formula & symmetry & method & bulk modulus [GPa] \\
\hline
CdMgCl4 & C2/m & r2SCAN+D3(BJ) & 23 \\
RhAl$_{3}$ & No. 187 & PET-OMat-S (machine-learned potential) & 103 \\